We ran ωB97M-V//ωB97X-D3(BJ) on the gas-phase dissociative ionization e⁻ + TiCl3(NEt2) → TiCl2(NEt2) + Cl⁺ + 2 e⁻ (remark: not checked against measurements) and found that its thermochemical reaction threshold ΔE(0 K) is 16.98 eV.
We ran DFT-HSE06 on diffusion of interstitial Mn in rutile germanium(IV) oxide (path: the lowest for long-range travel along one line, charge +3) (remark: the supercell may bias an open shell's anisotropy; not checked against measurements) and found that its lowest principal value of the migration dipole tensor, P_saddle − ⟨P_ground⟩ with the ground state averaged over its orientations (positive when it dilates the lattice) is -1.8 eV, its middle eigenvalue of ΔP = P_saddle − ⟨P_ground state⟩, with ⟨ ⟩ the average over orientations (positive for lattice expansion) is 2.7 eV and its largest eigenvalue of ΔP_ij = P_ij(saddle) − ⟨P_ij(ground state)⟩ averaged over orientations (positive for lattice expansion) is 2.7 eV.
We ran DFT-HSE06 on Cu on Zn's site next to a vacancy of Zn in wurtzite ZnO (P63mc) (charge -1, spin 1, about Cs symmetry) and found that its integrated spin density summed over all Cu sites is 0.98 electrons, its integrated spin density summed over all O sites is 0.99 electrons and its integrated spin density summed over all Zn sites is 0.03 electrons.
We ran harmonic transition-state theory on optB88-vdW//rev-vdW-DF2 on the reaction AlClI2* → AlI2* + Cl* on Al-terminated Al3Ti(110) (remark: the same calculation in rev-vdW-DF2 missed its lab check on barriers) and found that its log10(k_f/s⁻¹) at 200 °C is 10.9, its log10(k_f/s⁻¹) at 300 °C is 11.2, its log10(k_f/s⁻¹) at 400 °C is 11.5, its log10 of the reverse rate constant in s⁻¹ at 300 °C, per site at unit coverages is 11.9 and its log10 of the reactive sticking coefficient at 300 °C is 0.0.
We ran r²SCAN+rVV10 on one Zn adatom on free-standing monolayer 1H-MoS2 with a 21.8° pentagon/heptagon tilt grain boundary (S-S bonded) (remark: not checked against measurements; the saddle is unconfirmed; a trap on the path costs more to leave) and found that its out-of-plane migration barrier through the layer from the landing site is 0.16 eV.
We ran CCSD(T)//ωB97X-D3(BJ) on the gas-phase electron-impact dissociative ionization CuO + e⁻ → Cu⁺ + O + 2e⁻ (remark: not checked against measurements) and found that its thermochemical reaction threshold ΔE(0 K) is 10.58 eV.
When the etch step *RuO + *Cl → RuOCl(g) (the Ru is an adatom, and takes Cl from the terrace) on Ru(0001) with a terrace Cl density of 6.0 per nm² (simulation cell with a 1.01 nm² cross-section parallel to the surface) is calculated with rev-vdW-DF2//r²SCAN+rVV10 (remark: not checked against measurements; other bonds change too), the activation barrier relative to the initial state is 0.00 eV.
When [HfCl2(OH)3(H2O)]⁻(aq) (oct., spin mult. 1) is calculated with ωB97M-V/SMD//B3LYP-D4 with no outer waters, the highest occupied molecular orbital (HOMO) energy is -9.733 eV, the lowest unoccupied molecular orbital (LUMO) energy (state may be diffuse) is 0.653 eV, the implicit-solvent free energy of solvation is -284.9 kJ mol⁻¹ and the dipole moment relative to the centre of mass is 6.07 D.
We ran PBE0-D3(BJ) on r²SCAN+rVV10 geometries on one Xe atom in hydrogenated amorphous silicon carbonitride (SiCN:H) with 39% H (modelled as Si36N22C28H54) (at one cell's bottleneck, in a ring of 12 Si, 5 C and 7 N atoms, centred 1.47 Å from the nearest atom of the undisturbed glass, closest contact Xe to H 2.54 Å) (remark: not checked against measurements; the glass is a bond-switching model) and found that its overall permeation barrier along the optimal minimum-energy path (MEP) through the glass, referenced to the isolated gas species is 2.86 eV and its E_a for diffusion (highest transition state on the easiest route through the glass vs. the most stable site) is 3.32 eV.
We ran HSE06 on r²SCAN geometries on an H atom (neighbours Ga at 1.69 Å (which has 4 O), Ga at 1.72 Å (3 O); nearest O at 2.54 and 2.59 Å) at an O vacancy holding one H (charge 0; as H on metal; the missing O was bonded to 3 Ga; nearest metals Ga at 1.6 Å, Ga at 2.0 Å, Ga at 2.1 Å, Ga at 3.3 Å and Ga at 3.4 Å) in glassy Ga2O3 (remark: not checked against measurements; a learned potential made the glass; this form is never the stable one in HSE06) and found that its A_iso(¹H) is 101 MHz, its ¹H A-tensor principal value (smallest by absolute value) is 88.0 MHz, its ¹H HFCC (intermediate-magnitude principal component) is 92.0 MHz and its principal ¹H hyperfine coupling constant of greatest magnitude is 125 MHz.
We ran rev-vdW-DF2 on one B atom filling a monovacancy 2.2 Å beneath the Ta(110) surface (remark: a host atom moved far off its site) and found that its height of the boron atom over the uppermost atoms of the pristine surface is -2.73 Å, its B displacement from the ideal lattice site is 0.73 Å, its B–Ta NN distance is 2.27 Å, its Bader charge of the boron atom is -1.18 e and its Δr_max (host atoms) is 1.20 Å.
When ruthenium monoaluminide (Pm-3m) (uniaxial deformation normal to the (110) planes, Poisson effect suppressed) is calculated with DFT-r2SCAN (remark: run without spin, though a magnetic state lies lower at the highest stress; past the first instability in r2SCAN), the in-plane normal stress component parallel to [001] at the stress maximum (positive if tensile) is 15.3 GPa, the in-plane normal stress perpendicular to [001] at maximum stress (tension positive) is 15.6 GPa, the minimum Ru–Al distance at maximum stress among atoms that are neighbors in the unstrained crystal is 2.58 Å, the max. Ru-Al interatomic distance at max. stress (zero-strain neighbor list) is 3.01 Å, the smallest ruthenium–ruthenium separation at maximum stress between atoms that were neighbours at zero strain is 2.98 Å and the longest Ru–Ru bond length at peak stress (bonds as defined in the unstrained crystal) is 3.36 Å.
When Hf(MeCp)2Me(OMe) adsorbed on α-cristobalite SiO2(101) with 2.4 OSiMe3 and 2.4 OH per nm² (coverage 0.61 per nm², intact) is calculated with rev-vdW-DF2//r²SCAN+rVV10 (remark: not checked against measurements; one of several forms of this termination), the E_ad (negative values indicate attraction to the surface) is -0.65 eV.
We ran r²SCAN+rVV10//rev-vdW-DF2 on loss of a C atom from CCCCC* to the Mo(110) surface, leaving CCCC* + C* (remark: the same calculation in rev-vdW-DF2 missed its lab check) and found that its activation energy from the adsorbed reactant is 0.87 eV.
When substitutional Al on the Zn site neighboring an O interstitial in indium gallium zinc oxide (P2/m) (Ga and Zn ordered in rows, charge +1, on the O site with 2 Ga at 1.89 to 1.90 Å and 2 Zn at 1.99 to 2.34 Å, atom: O with 1 O at 1.46 Å, 1 Ga at 1.87 Å and 1 Al at 1.91 Å, part of the defect) is calculated with HSE06 ΔSCF on r²SCAN geometries (remark: such values missed their lab check), the O 1s core-level binding energy shift relative to the average over O sites in the perfect crystal is 3.05 eV.
When Nb3P (P42/n) is calculated with RPBE//rev-vdW-DF2 (remark: not checked against measurements), the ΔG_f at T = 200 °C (harmonic, reference states: solid Nb, black P) is -0.635 eV per atom, the ΔG_f at T = 300 °C (harmonic, reference states: solid Nb, black P) is -0.629 eV per atom and the ΔG_f at T = 400 °C (harmonic, reference states: solid Nb, black P) is -0.624 eV per atom.
We ran DFT (LDA) on tin-doped ZrO2, monoclinic P21/c polymorph, 6.25% cation-site doping (zero pressure, one Zr30Sn2O64 SQS) (remark: not checked against measurements) and found that its shortest pseudocubic lattice parameter is 5.084 Å, its intermediate edge length of the pseudocubic cell is 5.176 Å and its largest pseudocubic lattice parameter is 5.246 Å.
When one impact of a neutral 6.8 eV Xe atom on bare Pt(111) (incident at 45° from the normal, on a line that passes 0.88 Å from Pt at the top and 1.29 Å from Pt at the top, slab at 0 K, depths below the host's highest atom, negative above it) is calculated with r²SCAN molecular dynamics (remark: one trajectory, not a mean), the distance from the impinging particle to its closest neighbor after 1.3 fs of simulation time is 4.43 Å, the distance from the impinging particle to its closest neighbor after 24 fs of simulation time is 3.86 Å, the distance from the impinging particle to its closest neighbor after 44.4 fs of simulation time is 3.40 Å, the distance from the impinging particle to its closest neighbor after 64.8 fs of simulation time is 3.01 Å, the distance from the impinging particle to its closest neighbor after 85.8 fs of simulation time is 2.73 Å and the distance from the impinging particle to its closest neighbor after 108.5 fs of simulation time is 2.24 Å.
We ran DFT-r2SCAN on a Ga atom (bonded to 4 O at 1.81 to 1.92 Å) in amorphous In-Ga oxide (In:Ga = 1:1) (defect-free, quenched sample 4) (remark: such values missed their lab check; a learned potential made the glass) and found that its ⁷¹Ga C_Q is 21.1 MHz and its η (EFG) is 0.44.
We ran DFT-r2SCAN on ZnO:Sb (P63mc, [Sb] = 1.2×10²¹ cm⁻³, 2.78% of Zn sites) (periodic doping, neutral charge state, lattice vectors held at pristine r2SCAN values, 3m symmetry at the dopant, SOC off) (remark: not checked against measurements; another form is close in energy, and other methods may prefer it) and found that its mean energy of the Sb p level in the conduction band (above the valence band edge) is 3.48 eV, its bottom of the Sb p level in the conduction band (above the valence band edge) is 3.46 eV, its top of the Sb p level in the conduction band (above the valence band edge) is 3.51 eV, its filling of the Sb p level in the conduction band is 0.0 % and its share on Sb of the Sb p level in the conduction band is 36 %.
When ZrO2:(Ga,Nb) in the polar Pca2₁ phase, on 3.12% and 3.12% of cation sites respectively (zero pressure, one Zr30GaNbO64 SQS) is calculated with r²SCAN+rVV10 (remark: not checked against measurements), the a-axis length is 5.271 Å, the b-axis lattice constant is 5.048 Å and the unit-cell parameter c is 5.073 Å.
When a Zn atom (neighbours O at 1.88, 1.99 and 2.03 Å; H at 1.63 Å; nearest metal Zn at 2.65 Å; 1.63 Å from the defect) at an O vacancy holding one H (charge +1; as H on metal; the missing O was bonded to 4 Zn; nearest metals Zn at 1.7 Å, Zn at 2.1 Å, Zn at 2.7 Å, Zn at 2.7 Å and Ga at 3.2 Å) in a-Ga-Zn-O (cation ratio Ga:Zn = 1:5) is calculated with DFT-r2SCAN (remark: such values missed their lab check; a learned potential made the glass), the ⁶⁷Zn quadrupolar coupling constant C_Q is -17.1 MHz and the η (EFG) is 0.08.
We ran binary-encounter-Bethe (BEB) theory on Hartree-Fock orbitals with an ωB97M-V threshold on gaseous GeHF2 (name: difluorogermyl radical) (remark: not checked against measurements) and found that its electron-impact total ionization cross section (TICS) at 100 eV is 4.96 Å², its electron-impact total ionization cross section (TICS) at 200 eV is 4.33 Å², its electron-impact total ionization cross section (TICS) at 500 eV is 2.75 Å² and its electron-impact total ionization cross section (TICS) at 1000 eV is 1.73 Å².
We ran optB88-vdW//rev-vdW-DF2 on HCO* → CH* + O* on the Si-terminated CoSi2(111) surface (remark: not checked against measurements) and found that its Δ_rE for separately adsorbed species is 0.31 eV.
When gaseous La(SH)2 (name: bis(sulfanyl)lanthanum) is calculated with binary-encounter-Bethe (BEB) theory on Hartree-Fock orbitals with an ωB97M-V threshold (remark: not checked against measurements; Hartree-Fock's electronic state may differ from DFT's), the maximum total ionisation cross section by electron impact is 15.2 Å² and the electron energy at which the ionization cross section peaks is 54 eV.
We ran RPBE ΔSCF on r²SCAN+rVV10 geometries on a C atom (bonded to N and 2 C; C-N 1.30 Å, C-C 1.43 to 1.51 Å) of gaseous N,N'-dimethyl-2,4-pentanediimine (enamine) (Hnacnac) (free molecule) and found that its carbon 1s ionisation energy referred to the vacuum level and calibrated against one measured line is 290.56 eV and its C 1s core-level shift with respect to C bound to 4 H atoms in gaseous CH4 is -0.28 eV.
When the reaction SiHCl3* → SiCl3* + H* on Si-terminated PtSi(011) (axes b < a < c) is calculated with optB88-vdW//rev-vdW-DF2 (remark: not checked against measurements), the Δ_rE for separately adsorbed species is -1.28 eV.
When the elementary step cyclo-C5* → CCCCC* on the Ir(111) surface (ring-C5: a ring of bare carbon atoms) is calculated with rev-vdW-DF2 (remark: this method missed its lab check), the activation energy from the adsorbed reactant is 0.20 eV.
When vacancy-mediated migration of Co in molybdenum monophosphide (P-6m2) (substitutional on the P site, paired with V_P) is calculated with RPBE on r²SCAN geometries, the transition-state cobalt magnetic moment is 1.06 μB.
When the reaction SiMe2(NMe2)2 → SiMe2(NMe2)* + NMe2* (SiMe2(NMe2)2 = bis(dimethylamino)dimethylsilane) on a-MoO3 with 4.1 OH/nm² (Mo native oxide model) (cell footprint 1.46 nm²) is calculated with optB88-vdW//r²SCAN+rVV10 (remark: r2SCAN+rVV10 missed its lab check on barriers; a structure isn't fully relaxed; an electron probably moves on adsorption; one patch of a glass that a learned potential made; the adsorbed molecule is an ion), the activation energy E_a referenced to the adsorbed state is 1.13 eV.
We ran r²SCAN+rVV10 on a (100) superlattice of rutile TiO2 and SnO2 (1 and 1 cation planes in turn, stress-free) (remark: not checked against measurements) and found that its E_form from 0.5 rutile-type TiO2 + 0.5 rutile-type SnO2 is 53.4 meV per formula unit.
When an O atom (bonded to 1 Ga at 1.84 Å and 2 In at 2.04 to 2.15 Å; 0.6 Å into the amorphous InGaZnO4 from the interface) in a stack of model 2 of an amorphous SiO2 film on amorphous InGaZnO4 is calculated with r²SCAN ΔSCF on HSE06 geometries (remark: atoms' shifts narrowly missed their lab check; one small model of the interface), the core-level shift (CLS) of O 1s from its mean binding energy at interior sites of the amorphous InGaZnO4 is 0.02 eV.